{"compound": "Al2GaB3N6", "space_group": "P31m", "method": "PBEsol", "static k value": 10.4}
{"compound": "orthorhombic Pb₃CdS₄", "space_group": "Imm2, orthorhombic", "method": "SG4", "remark": "doubtful: it includes the strain energy of another functional's geometry", "E_f [eV atom⁻¹]": -0.42}
{"compound": "tetragonal SrO", "space_group": "P4₂/mnm, tetragonal", "method": "DSH", "theoretical energy gap [eV]": 5.34, "lab value": "SrO (Fm-3m): band gap = 5.8 eV"}
{"compound": "tetragonal Cs₂SrCdAs₂", "space_group": "P4̄m2, tetragonal", "system": "As-site Ge (Ge(As)), sublattice concentration 1/16", "method": "SevenNet-l3i5 (machine-learned potential)", "energy of substitution [eV]": 1.42}
{"compound": "cubic La₆CSb₂", "space_group": "Fm3̄m, cubic", "system": "(1 1 1) facet, 5.8 Å thick film", "method": "r2SCAN", "electronic DOS in a window of about ±0.2 eV centered on the Fermi energy [states/eV per atom]": 1.661}
{"compound": "monoclinic CaAuGa", "space_group": "C2/m, monoclinic", "method": "PBEsol", "bulk modulus B_0 [GPa]": 70}
{"compound": "Cd2Zn5Te7", "space_group": "P1", "system": "Al substituting for Zn (site 2 of 5), 1 in 10", "method": "LDA", "remark": "doubtful: it includes the strain energy of another functional's geometry", "energy of substitution [eV]": 1.01}
{"compound": "tetragonal Ce₄Pd₈CuPtGa₆", "space_group": "I4̄2m, tetragonal", "method": "PBEsol", "E_f [eV atom⁻¹]": -0.68}
{"compound": "cubic YMnAl₃", "space_group": "Pm3̄m, cubic", "method": "PBEsol+DMFT", "theoretical energy gap [eV]": 0.00}
{"compound": "TiCrN", "space_group": "P4/nmm", "system": "neutral Cr vacancy, 24-atom cell, from the pure elements", "method": "LDA", "remark": "doubtful: it includes the strain energy of another functional's geometry", "defect formation energy [eV]": 3.10}
{"compound": "cubic CaLu₂O₄", "space_group": "Fd3̄m, cubic", "system": "neutral missing O atom (v(O)), 28-atom cell, μ_i = μ_i(pure element)", "method": "MACE-MPA-0 (machine-learned potential)", "defect formation energy [eV]": 7.20}
{"compound": "tetragonal Hf₄NbVGe₄", "space_group": "P4/m, tetragonal", "method": "r2SCAN", "electronic DOS in a window of about ±0.4 eV centered on the Fermi energy [states/eV per atom]": 0.497, "E_mix (ref. Hf₂NbGe₂ and Hf₂VGe₂, both P4/mbm) [meV/atom]": 4.379}
{"compound": "monoclinic La₄CuO₇", "space_group": "C2/m, monoclinic", "system": "La-site Hf (Hf(La)) (8-fold site), sublattice concentration 1/12", "method": "HSE12s", "electronic DOS in a window of about ±0.4 eV centered on the Fermi energy [states/eV per atom]": 0.007}
{"compound": "tetragonal LiAgAl₂S₄", "space_group": "I4̄, tetragonal", "method": "HSE06", "bulk modulus B_0 [GPa]": 56}
{"compound": "monoclinic VSn₃S₃Se₅", "space_group": "Pm, monoclinic", "system": "sheet, 1-layer slab", "method": "rVV10", "E_f [eV atom⁻¹]": -0.34}
{"compound": "monoclinic ordered Si₀.₅Ge₂.₅N₄", "space_group": "Pm, monoclinic", "system": "neutral Si on the Ge site (Si(Ge)) (site 5 of 5), supercell of 28 atoms", "method": "r2SCAN", "mean radial displacement of the defect's first coordination shell (positive outward) [Å]": -0.082, "maximum change in position of a host atom [Å]": 0.088}